Compound; Space group; Case; Theory; Remark; Result
Zr₄Co₇Ge₃Si₃; R3m, rhombohedral; neutral vacant zirconium site (VZr) (13-fold site), 34-atom supercell, referenced to the pure elements; BEEF-vdW; doubtful: it includes the strain energy of another functional's geometry; formation energy 3.60 eV
SnTe₂; P3̄m1, trigonal; (112̄0) slab, film thickness 10.7 Å; DFT-HSE06; doubtful: it includes the strain energy of another functional's geometry; γ_surf 0.31 J/m^2
titanite-type CaAlTaO₅; -; mercury incorporated on the aluminum sublattice (HgAl), 1 of 4 replaced; DFT-r2SCAN; -; "unit-cell edge length a 6.759 Å; cell length b 9.112 Å; unit cell dimension c 7.518 Å; average of the 4 shortest interatomic distances from the doping site 2.140 Å; lattice volume change on a per-atom basis 3.708 %"
YCoSb₂; P4/nmm, tetragonal; (100) slab, film thickness 8.5 Å; PBEsol+SOC; -; theoretical VBM–CBM gap 0.00 eV